First-principles data

At the r2SCAN level, Sr2LaBiO6 [R-3, no. 148] shows an effective mass of electrons in the (001) plane of 0.74 m_0 and an electron effective mass along the c axis of 0.75 m_0.

According to r2SCAN, BiRuTe [P2_1/c, no. 14] has an effective mass of electrons along the crystallographic b axis of 0.33 m_0, a m_e* at 4° from [10−1] of 0.43 m_0 and a m_e* at 3° from [101] of 1.6 m_0.

According to r2SCAN+rVV10, Cu2MoO4(SeO3) [P2_1/c, no. 14] has an electron m* at 2° relative to the c axis of 3.6 m_0.

At the r2SCAN level, Ag3Zn2F8 [C2/m, no. 12] shows an electron effective mass m* along a direction tilted 15° from the reciprocal axis a* of 17 m_0 and an effective mass of electrons along the crystallographic b axis of 21 m_0.

At the r2SCAN+rVV10 level, Cs6AuH5 [C2/m] shows a m_e* at 9° from the ab-plane normal of 0.48 m_0, an effective mass of electrons along the crystallographic b axis of 0.49 m_0 and an effective electron mass at 9° to the a direction of 0.51 m_0.

At the r2SCAN+rVV10 level, C12H11Br4NO2 [P2_1, no. 4] shows a m_e* at 6° from [10−1] of 2.0 m_0, an effective mass of electrons along the crystallographic b axis of 2.2 m_0 and a m_e* at 16° from [101] of 8.1 m_0.

According to r2SCAN, PdGaRhO6 [P4_2nm, no. 102] has an effective mass of electrons in the (001) plane of 3.3 m_0 and an electron effective mass along the c axis of 19 m_0.

At the r2SCAN level, potassium arsenite (KAsO2) [Pbcm, no. 57] shows an electron effective mass along the c axis of 1.7 m_0, an effective mass of electrons along the crystallographic b axis of 2.3 m_0 and an a-axis electron effective mass of 3.8 m_0.